CeCo12B6 [R-3m, no. 166] / r2SCAN meta-GGA / bulk modulus: 221 GPa
TaNbGaC [P63mc] / r2SCAN meta-GGA / bulk modulus: 199 GPa
layered perovskite strontium pyroniobate [Cmc21, no. 36] / r2SCAN meta-GGA / bulk modulus: 110 GPa
ordered ScGa0.25Al0.75 [R-3m, no. 166] / r2SCAN meta-GGA / bulk modulus: 82 GPa
Mg2IrAg [P4/mmm, no. 123] / r2SCAN meta-GGA / bulk modulus: 97 GPa
Ba2Ga2Ge [C2/m] / r2SCAN meta-GGA / bulk modulus: 34 GPa
Cu2Ge2As3P [C2] / r2SCAN meta-GGA / bulk modulus: 79 GPa
BaPtSb [P-6m2] / r²SCAN+rVV10 / bulk modulus: 67 GPa
ThRh2 [P63/mmc, no. 194] / r2SCAN meta-GGA / bulk modulus: 156 GPa
Cu2ZrGa [P63/mmc, no. 194] / r2SCAN meta-GGA / bulk modulus: 141 GPa
LaPd3Ga2 [P6/mmm] / r2SCAN meta-GGA / bulk modulus: 126 GPa
Ba2AgGa2 [C2/m, no. 12] / r2SCAN meta-GGA / bulk modulus: 27 GPa
SrPtZn [P63/mmc, no. 194] / r2SCAN meta-GGA / bulk modulus: 65 GPa
Sc2IrPt [P4/mmm, no. 123] / r2SCAN meta-GGA / bulk modulus: 165 GPa
MnNiSi2 [P21, no. 4] / r2SCAN meta-GGA / bulk modulus: 185 GPa
Y6As2P3Se [C2/m, no. 12] / r2SCAN meta-GGA / bulk modulus: 87 GPa
La2CoIr3Si4 [P-4m2, no. 115] / r2SCAN meta-GGA / bulk modulus: 141 GPa
SrLa2Mn3O9 [P-3m1, no. 164] / r²SCAN+U / bulk modulus: 185 GPa
Er5Ni2Te2 [Cmcm, no. 63] / r2SCAN meta-GGA / bulk modulus: 64 GPa
C11H18O3S2 [C2, no. 5] / r²SCAN+rVV10 / bulk modulus: 11 GPa
ScMo2 [P63/mmc] / r2SCAN meta-GGA / bulk modulus: 165 GPa
La2Pd4GaAl [P-3m1] / r2SCAN meta-GGA / bulk modulus: 91 GPa
yttrium orthovanadate [P4/nbm, no. 125] / r2SCAN meta-GGA / bulk modulus: 153 GPa; vs expt.: YVO4 (I41/amd): bulk modulus = 138 GPa
Ca3YPt8 [R3m, no. 160] / r2SCAN meta-GGA / bulk modulus: 154 GPa